Simulation summary

* orthorhombic In₃Ga₂AsSb₄(100) (space group #44), 4.4 Å thick film: r²SCAN surface energy 0.41 J/m²
* tetragonal Co₄PdPt₄Ni₄ (space group #87): PET-OMat-S (machine-learned potential) bulk modulus 185 GPa